First-principles data

ScAsS3 (Pnma) (at 300 K) was studied in r2SCAN+rVV10, where its intragrain lattice thermal conductivity along a for a grain size of 100 nm equals 1.2 W m⁻¹ K⁻¹, its lattice contribution to the thermal conductivity along b within one grain of size 100 nm equals 6.9 W m⁻¹ K⁻¹ and its κ$_{L}$ along c in a single 100 nm grain equals 0.61 W m⁻¹ K⁻¹.
Within r2SCAN+rVV10, HfS$_{4}$Sn (P2/m) (at T = 300 K) is found to have an intragrain lattice thermal conductivity along a for a grain size of 100 nm of 2.8 W m⁻¹ K⁻¹, a lattice contribution to the thermal conductivity along b within one grain of size 100 nm of 5.6 W m⁻¹ K⁻¹ and a κ$_{L}$ along c in a single 100 nm grain of 0.72 W m⁻¹ K⁻¹.
BaGaSnH (P3m1) (at 300 K) was studied in r²SCAN, where its intragrain lattice thermal conductivity along a for a grain size of 100 nm equals 6.0 W m⁻¹ K⁻¹, its lattice contribution to the thermal conductivity along b within one grain of size 100 nm equals 6.0 W m⁻¹ K⁻¹ and its κ$_{L}$ along c in a single 100 nm grain equals 3.7 W m⁻¹ K⁻¹.
Within r²SCAN, marcasite-type N$_{2}$Ru (at T = 600 K) (remark: metallic, and in good metals electrons carry most of the heat; by r2SCAN, their part is 23 W/(m K) at 300 K; the lattice part leaves out scattering by electrons, so may be too high) is found to have an intragrain lattice thermal conductivity along a for a grain size of 100 nm of 7.9 W m⁻¹ K⁻¹, a lattice contribution to the thermal conductivity along b within one grain of size 100 nm of 13 W m⁻¹ K⁻¹ and a κ$_{L}$ along c in a single 100 nm grain of 8.6 W m⁻¹ K⁻¹.